First-principles data

amorphous In-Ga-Zn oxide (In:Ga:Zn = 2:1:2), O atom (neighbours Zn at 1.96 Å (which has 5 O), Zn at 1.99 Å (5 O), In at 2.11 Å (6 O), In at 2.25 Å (6 O)), defect-free, quenched sample 7, 1 eV broadening, energy scale calibrated to ZnO's measured peak
functional: LAK with a full core hole on r2SCAN geometries
remark: not checked against measurements; a learned potential made the glass
peak absorption cross section at the oxygen K edge (1st peak out of 4): 0.79 Mb
O K-edge XAS intensity at the top of peak 2 of 4 (as a cross section): 0.82 Mb
oxygen K-edge X-ray absorption cross section at peak 3 of 4: 0.74 Mb
peak absorption cross section σ$_{peak}$ at the oxygen K edge (4th peak out of 4): 0.40 Mb

InGaZnO$_4$ (amorphous, quench rate = 270 K/ps), O atom (neighbours Ga at 1.92 Å (which has 5 O), Zn at 1.94 Å (4 O), Zn at 2.08 Å (5 O), In at 2.36 Å (6 O)), melt-quench model no. 7, without defects, 1 eV smearing, energy calibration from the experimental ZnO peak position
functional: r2SCAN with a full core hole
remark: not checked against measurements; a learned potential made the glass
peak absorption cross section at the oxygen K edge (1st peak out of 3): 1.10 Mb
O K-edge XAS intensity at the top of peak 2 of 3 (as a cross section): 0.72 Mb
oxygen K-edge X-ray absorption cross section at peak 3 of 3: 0.66 Mb

amorphous In-Ga-Zn oxide (In:Ga:Zn = 1:3:2), O atom (neighbours Ga at 1.91 Å (which has 4 O), Ga at 1.94 Å (5 O), Zn at 2.01 Å (4 O)), defect-free, quenched sample 8, 1 eV broadening, energy scale calibrated to ZnO's measured peak
functional: r2SCAN with half a core hole
remark: not checked against measurements; a learned potential made the glass
peak absorption cross section at the oxygen K edge (1st peak out of 4): 1.06 Mb
O K-edge XAS intensity at the top of peak 2 of 4 (as a cross section): 1.13 Mb
oxygen K-edge X-ray absorption cross section at peak 3 of 4: 0.95 Mb
peak absorption cross section σ$_{peak}$ at the oxygen K edge (4th peak out of 4): 0.41 Mb

amorphous indium gallium oxide with an atomic In:Ga ratio of 1:1, O atom (of a hydroxyl; neighbours Ga at 1.95 Å (which has 5 O), In at 2.16 Å (5 O); H at 0.975 Å; 0.98 Å from the defect) at interstitial H (charge +1; as a hydroxyl; nearest metals Ga at 2.4 Å, Ga at 2.4 Å, In at 2.8 Å, In at 2.9 Å and Ga at 3.0 Å), spectrum broadened by 1 eV, photon energies calibrated using the experimental ZnO peak
functional: r2SCAN with half a core hole
remark: not checked against measurements; a learned potential made the glass; includes a lasting rearrangement of the glass
peak absorption cross section at the oxygen K edge (1st peak out of 2): 0.81 Mb
O K-edge XAS intensity at the top of peak 2 of 2 (as a cross section): 1.53 Mb